Computed values

formula & system & method & remark & result \\
\hline
reaction Ru(cyclo[CH2CHCHCHCHCH])(cymene)* → Ru(cymene)* + cyclo[CH2CHCHCHCHCH]* on Ru(10-15) & cymene: p-cymene & harmonic transition-state theory on r²SCAN+rVV10//rev-vdW-DF2 & the same calculation in rev-vdW-DF2 missed its lab check on barriers & log10 of the forward rate constant in s⁻¹ (200 °C) 8.2; log10 of the forward rate constant in s⁻¹ (300 °C) 9.0; log10 of the forward rate constant in s⁻¹ (400 °C) 9.6; log10 of the backward rate constant in s⁻¹ (300 °C, per site at unit coverages) 2.5 \\
CHNH$_{2}$(a) → CHNH(a) + H(a) step on the C49-TiSi$_{2}$(021) slab terminated by Si (bulk cell with a < c < b) & - & harmonic transition-state theory on RPBE//rev-vdW-DF2 & the surface itself rearranges & log10 of the forward rate constant in s⁻¹ (200 °C) 3.7; log10 of the forward rate constant in s⁻¹ (300 °C) 5.3; log10 of the forward rate constant in s⁻¹ (400 °C) 6.4; log10 of the backward rate constant in s⁻¹ (300 °C, per site at unit coverages) 1.5 \\
hydrogen abstraction from N$_{2}$H$_{4}$* by acac*, yielding NH$_{2}$NH* and Hacac*, on Mo(111) & Hacac: acetylacetone (enol), acac: acetylacetonate & harmonic transition-state theory on RPBE//rev-vdW-DF2 & - & log10 of the forward rate constant in s⁻¹ (200 °C, per site at unit coverages) 6.2; log10 of the forward rate constant in s⁻¹ (300 °C, per site at unit coverages) 7.3; log10 of the forward rate constant in s⁻¹ (400 °C, per site at unit coverages) 8.1; log10 of the backward rate constant in s⁻¹ (300 °C, per site at unit coverages) 7.4 \\
SiH$_{3}$N(CH$_{3}$)$_{2}$(ads) → SiH$_{2}$N(CH$_{3}$)$_{2}$(ads) + H(ads) on MoSi$_{2}$(112) (tetragonal, Si termination, O precoverage 12.1 nm⁻²) & in-plane cell area 1.24 nm² & harmonic transition-state theory on optB88-vdW//rev-vdW-DF2 & the same calculation in rev-vdW-DF2 missed its lab check on clean surfaces' barriers; the surface itself rearranges; the layer has a lower arrangement that the search missed; may include a further rebuilding of the surface; may be too fast, as any rise to the separated fragments isn't counted & log10 of the forward rate constant in s⁻¹ (200 °C) -0.9; log10 of the forward rate constant in s⁻¹ (300 °C) 1.6; log10 of the forward rate constant in s⁻¹ (400 °C) 3.4 \\